Computed values

1. Ga6P3As2Sb (P1, triclinic), same cell size and shape as In6P3As2Sb: r²SCAN calculated band gap 0.0 eV